Compound & Space group & System & Method & Remark & Result \\
\hline
orthorhombic Sn2CdNiYb2 & Pmc2_1 & (011)-oriented surface & r2SCAN & - & r2SCAN-calculated hydrogen adsorption energy ΔE_H -0.64 eV; DFT-r2SCAN NH2 adsorption energy -1.31 eV; E_ads(H) − E_ads(NH2) (r²SCAN) 0.68 eV \\
monoclinic Mn5Si & C2/m & (11-2)-oriented surface & r2SCAN & - & r2SCAN-calculated hydrogen adsorption energy ΔE_H -0.68 eV; r2SCAN-calculated sulfur adsorption energy ΔE_S -2.48 eV; r2SCAN adsorption energy of H relative to that of S 1.80 eV \\
monoclinic PdIrCa4 & C2/c & (010)-oriented surface & r2SCAN & - & r2SCAN-calculated hydrogen adsorption energy ΔE_H -0.54 eV; DFT-r2SCAN CO adsorption energy -1.29 eV; E_ads(H) − E_ads(CO) (r²SCAN) 0.75 eV \\
orthorhombic Ag5Ca2 & Ibam & - & r2SCAN & - & r2SCAN-calculated hydrogen adsorption energy ΔE_H -0.37 eV; DFT-r2SCAN CO adsorption energy -0.78 eV; E_ads(H) − E_ads(CO) (r²SCAN) 0.41 eV \\
Mn3Fe7B10 & Pccn & (001) surface, slab: large & r2SCAN & - & r2SCAN-calculated hydrogen adsorption energy ΔE_H -0.05 eV \\
tetragonal SnCu8 & I4/mmm & slab: large & r2SCAN & −0.42 eV on another face & r2SCAN-calculated hydrogen adsorption energy ΔE_H -0.19 eV \\
monoclinic Ti2HfCr3In2Tl4Se16 & C2 & (100)-oriented surface & r2SCAN & - & r2SCAN-calculated hydrogen adsorption energy ΔE_H -0.06 eV; DFT-r2SCAN OH adsorption energy 0.78 eV; E_ads(H) − E_ads(OH) (r²SCAN) -0.84 eV \\
orthorhombic PtPd2B & Pnma & - & r2SCAN & −0.57 eV and −0.66 eV on other faces & r2SCAN-calculated hydrogen adsorption energy ΔE_H -0.45 eV \\
triclinic NiCoFe2P8 & P1 & (100)-oriented surface, slab: large & r2SCAN & - & r2SCAN-calculated hydrogen adsorption energy ΔE_H -0.60 eV \\
monoclinic IrPt3Cu8Te7I8 & Cm & (001)-oriented surface, slab: large & r2SCAN & - & r2SCAN-calculated hydrogen adsorption energy ΔE_H -0.20 eV; r2SCAN-calculated sulfur adsorption energy ΔE_S 0.81 eV; r2SCAN adsorption energy of H relative to that of S -1.01 eV \\
monoclinic IrNi40CuTe32 & Pm & (001)-oriented surface & r2SCAN & - & r2SCAN-calculated hydrogen adsorption energy ΔE_H 0.20 eV; r2SCAN-calculated sulfur adsorption energy ΔE_S 0.19 eV; r2SCAN adsorption energy of H relative to that of S 0.01 eV \\
monoclinic GeIrO4 & P2/m & (001)-oriented surface, slab: large & r2SCAN & - & r2SCAN-calculated hydrogen adsorption energy ΔE_H -0.72 eV; DFT-r2SCAN OOH adsorption energy 4.91 eV; E_ads(H) − E_ads(OOH) (r²SCAN) -5.63 eV \\
rhombohedral Hf5C3N2 & R-3m & (10-110)-oriented surface & r2SCAN & - & r2SCAN-calculated hydrogen adsorption energy ΔE_H -0.11 eV \\
tetragonal In2Zr & I4_1/amd & (116)-oriented surface, slab: large & r2SCAN & - & r2SCAN-calculated hydrogen adsorption energy ΔE_H -0.61 eV; r2SCAN-calculated nitrogen adsorption energy ΔE_N -1.66 eV; r2SCAN adsorption energy of H relative to that of N 1.05 eV \\
tetragonal AlRuNi4Te2 & I4/mmm & (001)-oriented surface, slab: large & r2SCAN & - & r2SCAN-calculated hydrogen adsorption energy ΔE_H 0.08 eV; DFT-r2SCAN OOH adsorption energy 4.90 eV; E_ads(H) − E_ads(OOH) (r²SCAN) -4.82 eV \\
monoclinic Ni14TiSi & C2/m & (001)-oriented surface & r2SCAN & - & r2SCAN-calculated hydrogen adsorption energy ΔE_H -0.74 eV; DFT-r2SCAN NH2 adsorption energy -1.03 eV; E_ads(H) − E_ads(NH2) (r²SCAN) 0.28 eV \\
tetragonal Nb4TaBaRbO9 & P4mm & (001)-oriented surface, slab: large & r2SCAN & - & r2SCAN-calculated hydrogen adsorption energy ΔE_H -0.24 eV; r2SCAN-calculated sulfur adsorption energy ΔE_S -1.31 eV; r2SCAN adsorption energy of H relative to that of S 1.07 eV \\
orthorhombic Pd3Se & Cmcm & (112)-oriented surface & r2SCAN & - & r2SCAN-calculated hydrogen adsorption energy ΔE_H -0.38 eV \\
tetragonal HfGeTe & P4/nmm & (001)-oriented surface, slab: large & r2SCAN & - & r2SCAN-calculated hydrogen adsorption energy ΔE_H 0.57 eV \\
half-Heusler MgCuSb & F-43m & (110) surface, slab: large & r2SCAN & - & r2SCAN-calculated hydrogen adsorption energy ΔE_H -0.41 eV; DFT-r2SCAN CO adsorption energy -0.99 eV; E_ads(H) − E_ads(CO) (r²SCAN) 0.58 eV \\
monoclinic Ga2Zn3Ni5 & C2/m & - & r2SCAN & - & r2SCAN-calculated hydrogen adsorption energy ΔE_H -0.60 eV; DFT-r2SCAN CH3 adsorption energy 0.69 eV; E_ads(H) − E_ads(CH3) (r²SCAN) -1.29 eV \\
NiAs-type SnCu & P6_3/mmc & (11-22)-oriented surface, slab: large & r2SCAN & - & r2SCAN-calculated hydrogen adsorption energy ΔE_H 0.09 eV \\
SnMoO2 & C2/m & (001) surface & r2SCAN & - & r2SCAN-calculated hydrogen adsorption energy ΔE_H -0.30 eV; DFT-r2SCAN OH adsorption energy 0.02 eV; E_ads(H) − E_ads(OH) (r²SCAN) -0.33 eV \\
rhombohedral Sn10Ga3Zn3Ni8 & R3m & (0001)-oriented surface, slab: large & r2SCAN & - & r2SCAN-calculated hydrogen adsorption energy ΔE_H 0.05 eV; DFT-r2SCAN CO adsorption energy -0.77 eV; E_ads(H) − E_ads(CO) (r²SCAN) 0.82 eV \\